Simulation summary

| formula | symmetry | system | method | result |
|---|---|---|---|---|
| TlNbI3Br3 | R3 | (02-21) facet | r2SCAN+rVV10 | surface energy 0.19 J/m2 |
| copper tantalum oxide Cu2Ta4O11 | C2/c | compare: mixture | RPBE | volume in RPBE 12.87 Å³ per atom; formation energy in RPBE -2.211 eV per atom |